Crystal; System; Method; Remark; Result
reaction Mo(PhEt)2* → Mo(PhEt)* + PhEt* on Mo(321) precovered with 9.0 NH per nm²; 1.67 nm² cell, PhEt: ethylbenzene; r²SCAN+rVV10//rev-vdW-DF2; "the same calculation in rev-vdW-DF2 missed its lab check on clean surfaces' barriers; the saddle has no imaginary mode on a rigid slab; the layer rearranges into a higher form than its reference, and a lower one may exist; the search may have missed a lower arrangement of the layer; getting through the layer probably has a higher barrier; the top lies below the separated reactants or products"; "Ea from the adsorbed reactant -0.22 eV; TS energy vs. gas-phase reactant -1.08 eV"
the reaction CH3OH* → CH3* + OH* on Rh(111) precovered with 1.9 (EtCp) per nm²; 1.57 nm² cell; r²SCAN+rVV10//rev-vdW-DF2; "the same calculation in rev-vdW-DF2 missed its lab check on clean surfaces' barriers; the slab's lower magnetic state isn't used"; "Ea from the adsorbed reactant 2.13 eV; ETS − E(separately adsorbed products) 2.46 eV; TS energy vs. gas-phase reactant 1.45 eV"
reaction Ir(hfac)(CO)2* → Ir(CO)2* + hfac* on Ir(211) precovered with 7.7 CO per nm²; 1.82 nm² cell, hfac: hexafluoroacetylacetonate; rev-vdW-DF2; "this method missed its lab check on clean surfaces' barriers; it may split as it lands; only an estimate, as no saddle converged"; Ea from the adsorbed reactant 0.41 eV
the reaction CH3CH2OH* → CH2CH2OH* + H* on Ru(0001) precovered with 1.9 (Cp) per nm²; 1.59 nm² cell; optB88-vdW//rev-vdW-DF2; the same calculation in rev-vdW-DF2 missed its lab check on clean surfaces' barriers; "Ea from the adsorbed reactant 0.86 eV; ETS − E(separately adsorbed products) 0.92 eV"
bond cleavage in adsorbed Al(CH2CHCH2)(N(CH3)2) yielding the adsorbates Al(CH2CHCH2) and N(CH3)2 on aluminum-terminated NiAl(100); -; rev-vdW-DF2; this method missed its lab check; Ea from the adsorbed reactant 0.82 eV